- SiGe [R-3m], (0001) surface, 12.9 Å film, hydrogen-capped: DFT-PBE ionisation energy 4.64 eV
- KSbSe₂ [No. 13]: DFT-PBE lowest zone-center optical phonon frequency (negative if imaginary) 25.83 cm-1
- C40 tantalum digermanide(0001) slab, 4.5 Å thin film: AM05 (remark: doubtful: it includes the strain energy of another functional's geometry) E_surf 1.86 J/m2
- MoCoSi [F-43m], (110) surface, 7.8 Å film: DFT-PBEsol ionisation energy 4.86 eV
- RhAl₃(110) slab [No. 123], 4.0 Å thin film: DFT-PBEsol mean NN distance 2.578 angstrom, z_max − z_min of the slab's atomic positions 2.040 angstrom, shortest nearest-neighbor distance 2.517 angstrom
- C54 titanium disilicide [No. 70], neutral Si-site vacancy (V_Si), supercell size: 36 atoms: DFT (r2SCAN) average DOS within approximately ±0.4 eV of the Fermi level 0.403 states/eV per atom
- SnSi₇ [No. 156], Al replacing Sn (Al_Sn), 1-in-4 replacement: PET-OMat-S (machine-learned potential) energy of substitution -0.24 eV
- Al₂Ga₃As₃Sb₂ [No. 160]: DFT-PBE enthalpy of mixing ΔH_mix from the R3m end members Ga₅As₃Sb₂ and Al₅As₃Sb₂ 1.726 meV per atom